First-principles data

Nb₂CN (Pmm2), (100)-plane biaxial strain: -2%
functional: DFT (PBE)
maximum first-shell bond length around nitrogen: 2.244 Å
relative change in the (100) interplanar spacing: 0.661 %

HfWN₂ (hafnium tungsten nitride) (P6̄m2), at 2 GPa
functional: r2SCAN meta-GGA
remark: doubtful
maximum first-shell bond length around nitrogen: 2.580 Å

GeSi5N8 (Pm), +1.5% uniaxial strain along [010]
functional: DFT (PBE)
maximum first-shell bond length around nitrogen: 1.848 Å
mean lateral strain ε_lat: -0.274 %

Y₆ScGaN₈ (yttrium scandium gallium nitride) (P2/m), (001)-plane biaxial strain: -2.4%
functional: DFT (PBEsol)
maximum first-shell bond length around nitrogen: 2.401 Å
relative change in the (001) interplanar spacing: 1.279 %